According to rev-vdW-DF2, VPtS2Se2 [P-3m1] has a formation energy per atom of -0.60 eV per atom.

According to revPBE, Li₂PbGeS₄ [I-4] (remark: doubtful: it includes the strain energy of another functional's geometry) has a formation energy per atom of -0.72 eV per atom.

At the DFT-PBEsol level, LaYP₂ [P4/mmm] shows a formation energy per atom of -1.57 eV per atom.

According to DFT (LDA), CaPbNb2O6 [P4/mmm] (remark: doubtful: it includes the strain energy of another functional's geometry) has a formation energy per atom of -2.67 eV per atom.

At the DFT (r2SCAN) level, LiPdGa₂ [Pm-3m] shows a formation energy per atom of -0.47 eV per atom.

At the DFT (LDA) level, CaZnO2 [Cmmm] shows a formation energy per atom of -2.30 eV per atom.

According to DFT-PBE, Ni₄SiAs₈ [I4₁/a] has a formation energy per atom of -0.06 eV per atom.

According to DFT-PBEsol, WS₃ [Pm-3m] has a formation energy per atom of -0.02 eV per atom.

According to DFT (r2SCAN), Cd₄SSeTe₂ [Pm] (remark: doubtful: it includes the strain energy of another functional's geometry) has a formation energy per atom of -0.63 eV per atom.

According to MACE-MPA-0 (machine-learned potential), InNaO [P4/mmm] has a formation energy per atom of -1.05 eV per atom.

At the DFT-PBEsol level, GaHfN₂F [P-6m2] shows a formation energy per atom of -1.28 eV per atom.

At the DFT-PBE level, MoNbS₂Se₂ [P-6m2] (remark: doubtful: it includes the strain energy of another functional's geometry) shows a formation energy per atom of -0.84 eV per atom.

At the MS2 level, Be12Ti [I4/mmm] (remark: doubtful: it includes the strain energy of another functional's geometry) shows a formation energy per atom of -0.13 eV per atom.

At the DFT-PBEsol level, SrSc₂TiO₆ [Pmc2₁] shows a formation energy per atom of -3.22 eV per atom.

At the MS2 level, AuAg [Pm-3m] shows a formation energy per atom of -0.01 eV per atom. Experimentally, Ag0.5Au0.5 (alloy, Fm-3m) has a formation enthalpy of -0.95 kcal/mol, or -0.0412 eV/atom (solid solution).

At the MACE-MPA-0 (machine-learned potential) level, W₂Mo₂SeTe₇ [P3m1] (remark: doubtful: it includes the strain energy of another functional's geometry) shows a formation energy per atom of -0.25 eV per atom.

According to PET-MAD-S 1.6 (machine-learned potential), TaSi4C5 [R3m] has a formation energy per atom of -0.21 eV per atom.

At the DFT (LDA) level, Sc₂BiAlO₆ [R3] shows a formation energy per atom of -3.16 eV per atom.

At the SevenNet-0 (machine-learned potential) level, ordered MgSe₀.₅Te₀.₅ [Pmn2₁] shows a formation energy per atom of -1.06 eV per atom.

At the PBE+U level, CsK2Mn2F7 [I4/mmm] shows a formation energy per atom of -3.01 eV per atom.

According to DFT (r2SCAN), double perovskite Ba₂ScNbO₆ [Fm-3m] (remark: doubtful: it includes the strain energy of another functional's geometry) has a formation energy per atom of -3.45 eV per atom.

At the DFT (LDA) level, ZrO₂ [C2/m] (remark: doubtful: it includes the strain energy of another functional's geometry) shows a formation energy per atom of -3.75 eV per atom. Experimentally, ZrO2 (monoclinic, P21/c) has a formation enthalpy of -1100.6 kJ/mol (298 K).

According to rev-vdW-DF2, TiTaS₄ [P-3m1] has a formation energy per atom of -1.33 eV per atom.

At the PW91 level, TaGe₂ [Fddd] (remark: doubtful: it includes the strain energy of another functional's geometry) shows a formation energy per atom of -0.14 eV per atom.